Q: What does DFT-r2SCAN give for TmAl3C3 (P63/mmc)?
A: The thulium 5d occupation number per atom is 2.0, the aluminum 3p occupation number per atom is 1.5, the carbon 2p occupation number per atom is 3.8 and the mean energy of the filled carbon 2p states measured from the valence band edge is -3.01 eV.

Q: What does DFT-r2SCAN give for In₆GaSn₅ (No. 71)?
A: The gallium 4p occupation number per atom is 2.0, the barycentre of the filled part of the Ga 4p band referenced to the Fermi energy is -3.47 eV, the tin 5s occupation number per atom is 1.5, the barycentre of the filled part of the Sn 5s band referenced to the Fermi energy is -6.69 eV, the tin 5p occupation number per atom is 2.4 and the barycentre of the filled part of the Sn 5p band referenced to the Fermi energy is -3.09 eV.

Q: What does DFT-r2SCAN give for NiRu2Pt (Pmm2)?
A: The nickel 3d occupation number per atom is 8.8, the barycentre of the filled part of the Ni 3d band referenced to the Fermi energy is -1.89 eV, the ruthenium 4d occupation number per atom is 7.2, the barycentre of the filled part of the Ru 4d band referenced to the Fermi energy is -3.18 eV, the platinum 5d occupation number per atom is 8.9 and the barycentre of the filled part of the Pt 5d band referenced to the Fermi energy is -4.06 eV.

Task: estimate the r²SCAN+rVV10 result for C₁₄H₃₂Cl₈Fe₂N₄O₆ (No. 2).
Answer: nitrogen 2p occupation number per atom 3.3, mean energy of the filled nitrogen 2p states measured from the valence band edge -7.51 eV, hydrogen 1s occupation number per atom 0.6, mean energy of the filled hydrogen 1s states measured from the valence band edge -5.89 eV, iron 3d occupation number per atom 5.8 and mean energy of the filled iron 3d states measured from the valence band edge -4.06 eV

Task: estimate the r²SCAN+rVV10 result for PbIn2I6 (R3).
Answer: iodine 5p occupation number per atom 5.2 and mean energy of the filled iodine 5p states measured from the valence band edge -2.00 eV

Task: estimate the DFT-r2SCAN result for Gd2Zn6Ge3 (P-62m).
Answer: gadolinium 5d occupation number per atom 2.5, barycentre of the filled part of the Gd 5d band referenced to the Fermi energy -2.95 eV, gadolinium 4f occupation number per atom 7.1, barycentre of the filled part of the Gd 4f band referenced to the Fermi energy -5.83 eV, zinc 3d occupation number per atom 10 and barycentre of the filled part of the Zn 3d band referenced to the Fermi energy -8.08 eV

Q: What does r²SCAN+rVV10 give for Ba5Sb2AsO (Cmc21)?
A: The barium 5p occupation number per atom is 5.9, the mean energy of the filled barium 5p states measured from the valence band edge is -13.58 eV, the antimony 5s occupation number per atom is 1.8, the mean energy of the filled antimony 5s states measured from the valence band edge is -8.17 eV, the antimony 5p occupation number per atom is 4.7 and the mean energy of the filled antimony 5p states measured from the valence band edge is -1.37 eV.

Q: What does r²SCAN+rVV10 give for BaSrRh2Si2 (P4mm)?
A: The barium 5p occupation number per atom is 6.0, the barycentre of the filled part of the Ba 5p band referenced to the Fermi energy is -13.90 eV, the rhodium 4d occupation number per atom is 8.5, the barycentre of the filled part of the Rh 4d band referenced to the Fermi energy is -3.25 eV, the silicon 3p occupation number per atom is 3.1 and the barycentre of the filled part of the Si 3p band referenced to the Fermi energy is -3.07 eV.

Q: What does r²SCAN+U give for K₃NaPu₂O₉ (No. 164)?
A: The oxygen 2p occupation number per atom is 4.6 and the mean energy of the filled oxygen 2p states measured from the valence band edge is -1.98 eV.

Task: estimate the DFT-r2SCAN result for Ba₃Ru₂TaO₉ (No. 194).
Answer: barium 5p occupation number per atom 5.9, barycentre of the filled part of the Ba 5p band referenced to the Fermi energy -12.33 eV, ruthenium 4d occupation number per atom 6.1, barycentre of the filled part of the Ru 4d band referenced to the Fermi energy -3.35 eV, tantalum 5d occupation number per atom 2.4 and barycentre of the filled part of the Ta 5d band referenced to the Fermi energy -5.37 eV

Q: What does r²SCAN+rVV10 give for C₈H₂₁NO₄S (No. 2)?
A: The nitrogen 2p occupation number per atom is 3.8, the mean energy of the filled nitrogen 2p states measured from the valence band edge is -6.79 eV, the sulfur 3p occupation number per atom is 1.3 and the mean energy of the filled sulfur 3p states measured from the valence band edge is -5.95 eV.

Q: What does DFT-r2SCAN give for Bi₅In₂O₁₂ (No. 12)?
A: The bismuth 6s occupation number per atom is 1.6, the barycentre of the filled part of the Bi 6s band referenced to the Fermi energy is -8.68 eV, the bismuth 6p occupation number per atom is 1.3, the barycentre of the filled part of the Bi 6p band referenced to the Fermi energy is -3.95 eV, the indium 5s occupation number per atom is 0.5 and the barycentre of the filled part of the In 5s band referenced to the Fermi energy is -5.27 eV.

Q: What does DFT-r2SCAN give for Y₂FeRuSi₂ (No. 115)?
A: The silicon 3p occupation number per atom is 3.1 and the barycentre of the filled part of the Si 3p band referenced to the Fermi energy is -3.03 eV.

Q: What does DFT-r2SCAN give for LaIr₄In₆ (No. 121)?
A: The indium 5s occupation number per atom is 1.2, the barycentre of the filled part of the In 5s band referenced to the Fermi energy is -5.43 eV, the indium 5p occupation number per atom is 1.9 and the barycentre of the filled part of the In 5p band referenced to the Fermi energy is -3.00 eV.

Q: What does DFT-r2SCAN give for Zr₂NbSe₄ (No. 12)?
A: The zirconium 4d occupation number per atom is 3.0, the barycentre of the filled part of the Zr 4d band referenced to the Fermi energy is -3.19 eV, the niobium 4d occupation number per atom is 4.2, the barycentre of the filled part of the Nb 4d band referenced to the Fermi energy is -2.54 eV, the selenium 4p occupation number per atom is 4.5 and the barycentre of the filled part of the Se 4p band referenced to the Fermi energy is -4.26 eV.

Q: What does DFT-r2SCAN give for Cs2NpNb3O12 (R-3m)?
A: The niobium 4d occupation number per atom is 2.5, the mean energy of the filled niobium 4d states measured from the valence band edge is -3.45 eV, the oxygen 2p occupation number per atom is 4.7 and the mean energy of the filled oxygen 2p states measured from the valence band edge is -2.18 eV.